Sc-Ru-Al compound Sc₂RuAl (Fm-3m) | DFT (r2SCAN) | λ: 0.314 | electron mean free path at 300 K: 6.768 nm
Sc₃CuGa₂AlGe₂ (Amm2) | DFT (r2SCAN) | λ: 0.405 | electron mean free path at 300 K: 5.593 nm
yttrium nickel silicide YNi₄Si (Cmmm), on the lattice of YNi4Al | DFT (r2SCAN) | λ: 0.298 | electron mean free path at 300 K: 7.401 nm
TaVCN (Imm2) | DFT (r2SCAN) | λ: 0.982 | electron mean free path at 300 K: 1.651 nm
Nb-Ru-Ti compound NbRu₂Ti (Fm-3m) | DFT (PBEsol) | λ: 1.291 | electron mean free path at 300 K: 2.702 nm
Pt-Al compound Pt₇Al (Fm-3m), on the lattice of Ir7Al | DFT (r2SCAN) | λ: 0.390 | electron mean free path at 300 K: 6.426 nm
Mg-Rh-Zn compound MgRhZn (Imma) | DFT (r2SCAN) | λ: 0.277 | electron mean free path at 300 K: 13.43 nm
Ca-Ga-Al compound Ca₂GaAl (Cmcm) | DFT (r2SCAN) | λ: 0.496 | electron mean free path at 300 K: 5.256 nm
Ag-Al compound Ag₃Al (Pm-3m) | DFT (r2SCAN) | λ: 0.395 | electron mean free path at 300 K: 14.70 nm
Nb-Mo-Ru compound NbMo₂Ru (Ama2) | DFT (r2SCAN) (remark: doubtful) | λ: 1.349 | electron mean free path at 300 K: 1.333 nm
LiRh2Ge (Fm-3m), on the lattice of LiCu2Ge | DFT (r2SCAN) | λ: 0.121 | electron mean free path at 300 K: 33.16 nm
Ti-Li-Al compound Ti₂LiAl₃ (Cmmm), on the lattice of Ti2ZnAl3 | DFT (PBEsol) | λ: 0.198 | electron mean free path at 300 K: 8.794 nm